Simulation summary

r²SCAN+rVV10 gives the reaction MoCl5 → MoCl4* + Cl* (opening one of the surface's Si-Si bonds) on H–Si(110) (every top-layer Si singly H-terminated) (1.25 nm² surface unit cell) (remark: other bonds change too) a length of the Mo-Si bond created by the reaction, measured in the product of 2.48 angstrom and a length of the Cl-Si bond created by the reaction, measured in the product of 2.16 angstrom.